## HfSiO4 in I41/amd, N on O's site next to Ti on Hf's site, charge +1
r2SCAN meta-GGA results
remark: such values missed their lab check
initial-state O 1s binding-energy shift from the perfect crystal (one atom 2.9 Å from the defect's centre): 0.57 eV
initial-state O 1s binding-energy shift from the perfect crystal (one atom 3.1 Å from the defect's centre): 0.52 eV
initial-state Si 2p binding-energy shift from the perfect crystal (one atom 3.1 Å from the defect's centre): 0.84 eV
initial-state O 1s binding-energy shift from the perfect crystal (one atom 3.4 Å from the defect's centre): 0.23 eV
initial-state O 1s binding-energy shift from the perfect crystal (one atom 3.5 Å from the defect's centre): 0.27 eV
initial-state Si 2p binding-energy shift from the perfect crystal (one atom 3.8 Å from the defect's centre): 0.45 eV